gas-phase ligand exchange Ru(acac)2(CO)2 + SiH2I2 → Ru(acac)I(CO)2 + SiH2IOC(CH3)(CHC(CH3)(O)), acac: acetylacetonate | PBE0-D3(BJ)//ωB97X-D3(BJ) (remark: not checked against measurements) | ΔH of reaction at 298 K 25.7 kJ mol⁻¹
exchange reaction SiCl2(CH2CH3)2(g) + Zn(C2H5)2(g) → SiCl(CH2CH3)3(g) + Zn(C2H5)Cl(g) | ωB97M-V//ωB97X-D3(BJ) (remark: not checked against measurements) | ΔH of reaction at 298 K -68.0 kJ mol⁻¹ | Gibbs free energy of reaction at 100 °C and 1 bar -65.8 kJ mol⁻¹ | Gibbs free energy of reaction at 200 °C and 1 bar -65.3 kJ mol⁻¹ | Gibbs free energy of reaction at 300 °C and 1 bar -64.8 kJ mol⁻¹ | Gibbs free energy of reaction at 400 °C and 1 bar -64.3 kJ mol⁻¹
the gas-phase protolysis BH(CH3)2 + H2 → BH2CH3 + CH4 | PW6B95-D3(BJ)//ωB97X-D3(BJ) | ΔH of reaction at 298 K -3.4 kJ mol⁻¹
gas-phase formation of WH4(O) and HF from WH3(O)F and H2 by protonolysis | CCSD(T)//ωB97X-D3(BJ) (remark: the same calculation in ωB97M-V missed its lab check on transition metals' reaction enthalpies) | ΔH of reaction at 298 K 184.1 kJ mol⁻¹
protolytic ligand substitution of YCl3(g) with HN(CH3)2(g) that produces Y(N(CH3)2)Cl2(g) and releases HCl(g) | ωB97M-V//ωB97X-D3(BJ) (remark: this method missed its lab check on transition metals' reaction enthalpies) | ΔH of reaction at 298 K 107.6 kJ mol⁻¹ | Gibbs free energy of reaction at 100 °C and 1 bar 113.5 kJ mol⁻¹ | Gibbs free energy of reaction at 200 °C and 1 bar 115.4 kJ mol⁻¹ | Gibbs free energy of reaction at 300 °C and 1 bar 117.2 kJ mol⁻¹ | Gibbs free energy of reaction at 400 °C and 1 bar 118.9 kJ mol⁻¹
gas-phase reaction Hf(CH3)2Cp2 + Si(NH2)4 → Hf(CH3)2(NH2)Cp + Si(NH2)3(cyclo[CHCHCHCHCH]), second reactant: a molecular model of an amino group; surface modeled: silicon nitride | PBE0-D3(BJ)//ωB97X-D3(BJ) (remark: not checked against measurements) | ΔH of reaction at 298 K 134.1 kJ mol⁻¹
the gas-phase protolysis SiH3N(CH3)2 + CH3C(O)OH → SiH2(N(CH3)2)(OC(CH3)(O)) + H2 | ωB97M-V//ωB97X-D3(BJ) | ΔH of reaction at 298 K -101.7 kJ mol⁻¹ | Gibbs free energy of reaction at 100 °C and 1 bar -79.8 kJ mol⁻¹ | Gibbs free energy of reaction at 200 °C and 1 bar -73.9 kJ mol⁻¹ | Gibbs free energy of reaction at 300 °C and 1 bar -68.2 kJ mol⁻¹ | Gibbs free energy of reaction at 400 °C and 1 bar -62.8 kJ mol⁻¹
the gas-phase insertion SnCl2 + GeH2 → Sn(GeH2Cl)Cl | PW6B95-D3(BJ)//ωB97X-D3(BJ) (remark: the bond is only partly broken in the product) | ΔH of reaction at 298 K -141.8 kJ mol⁻¹